Computed values

Calculations on Pbcn Mo2C(010) on F-43m ZnS(110) with r²SCAN+rVV10 yield a minimum distance across the interface d$_{min}$ of 1.98 Å and an interfacial dipole of -0.169 eV.

Calculations on a-Si$_{0.6}$La$_{0.4}$O$_{1.1}$N$_{0.47}$ deposited on 4H-SiC with dielectric-dependent PBE0 (remark: a learned potential made the glass) yield a computed E$_g$ of the dielectric of 5.15 eV.

Calculations on cubic boron arsenide (111)B with an α-W (110) overlayer, coincidence cell 2 with r²SCAN+rVV10 yield a minimum distance across the interface d$_{min}$ of 2.08 Å and an interfacial dipole of -0.00262 eV.

Calculations on C2221 Y3TaO7(110) on I-42d ZnCN2(110) with r²SCAN+rVV10 with HSE06 band edges yield an E$_v$(Y$_3$TaO$_7$) - E$_v$(ZnCN$_2$) of -0.574 eV and an E$_c$(Y$_3$TaO$_7$) - E$_c$(ZnCN$_2$) of -0.429 eV.

With r2SCAN meta-GGA, we obtain for NbW$_9$(001) surface [P2/m] a WF of 3.94 eV.

Calculations on tetragonal barium calcium tungstate (110) on monoclinic gallium oxide (100) with r²SCAN+rVV10 with HSE06 band edges yield an E$_v$(Ba$_2$CaWO$_6$) - E$_v$(Ga$_2$O$_3$) of 0.0688 eV and an E$_c$(Ba$_2$CaWO$_6$) - E$_c$(Ga$_2$O$_3$) of 0.146 eV.

Calculations on NdMg$_3$Pt$_2$ [P6/mmm] with r2SCAN meta-GGA (remark: the crystal is unstable) yield an exothermicity of the reaction with Mg(s) of 0.80 eV per Mg atom.

With r²SCAN+rVV10 with HSE06 band edges, we obtain for cubic sodium fluoride (100) on tetragonal Rb$_2$CaH$_4$ (001) an E$_v$(NaF) - E$_v$(Rb$_2$CaH$_4$) of -3.31 eV and an E$_c$(NaF) - E$_c$(Rb$_2$CaH$_4$) of 1.10 eV.

Calculations on the copper (111)/TaN-terminated ε-Fe2N-type ditantalum nitride (−12−11) interface with r²SCAN+rVV10 yield a work of interfacial separation per unit area of 3.39 J/m², a work of adhesion (capped at twice the metal surface energy) of 3.39 J/m², an equilibrium contact angle of 33.9 ° and an interfacial separation of 2.12 Å.

With r2SCAN meta-GGA, we obtain for V$_2$SiO$_4$ [Cmmm] a density of 4.41 g/cm^3, an energy above the convex hull of competing phases of 118 meV atom⁻¹ and a crystal binding energy relative to isolated atoms of 6.13 eV atom⁻¹.

With r²SCAN+rVV10 with HSE06 band edges, we obtain for R-3c AlF3(10-14) on Fd-3m Ge(110) an E$_v$(AlF$_3$) - E$_v$(Ge) of -7.62 eV and an E$_c$(AlF$_3$) - E$_c$(Ge) of 2.45 eV.

With r2SCAN meta-GGA, we obtain for LiHf$_3$Re$_2$ [P4/mmm] a V/N of 18.7 Å³ per atom.